DFT results

Within r2SCAN+SOC, substitutional In on the Ga site (4-fold site) in AlGa3Ir4Ca2 (space group P-4m2) (1 in 12) is found to have a mean density of states in a window of roughly ±0.4 eV centred on E_F of 0.395 states/eV per atom.
Substitutional Ni on the Cu site (8-fold site) in Cu4Ag5 (space group I4/mmm) (25% Ni) was studied in DFT (PBEsol), where its mean density of states in a window of roughly ±0.4 eV centred on E_F equals 0.422 states/eV per atom.
BaNb4O6 (space group P4/mmm) was studied in r2SCAN+SOC, where its mean density of states in a window of roughly ±0.4 eV centred on E_F equals 0.231 states/eV per atom.
MoTi2ZrGe2 (space group P4mm) was studied in SCAN, where its mean density of states in a window of roughly ±0.4 eV centred on E_F equals 0.625 states/eV per atom.
Within AM05, substitutional Al on the Fe site in L12 Pd3Fe (12.5% Al) is found to have a mean density of states in a window of roughly ±0.4 eV centred on E_F of 0.926 states/eV per atom, a spin polarisation near the Fermi level of -38.95 %, a M_tot per cell of 29.83 Bohr magnetons and a largest local spin magnetic moment μ_spin of 3.307 Bohr magnetons.
Within HSEsol, a neutral Ge vacancy in Ag4Sc3Ge2 (space group P31m) (27-atom cell) is found to have a mean density of states in a window of roughly ±0.4 eV centred on E_F of 0.388 states/eV per atom.
Within DFT (PBEsol), substitutional Cd on the Pd site (site 1 of 3) in ZnPd8Mg2 (space group P4/mmm) (1 in 32) is found to have a mean density of states in a window of roughly ±0.4 eV centred on E_F of 0.678 states/eV per atom.
Substitutional vanadium on the Mn site in RuMnNbTi (space group P4mm) (1 in 8) was studied in r2SCAN+rVV10, where its mean density of states in a window of roughly ±0.4 eV centred on E_F equals 0.432 states/eV per atom.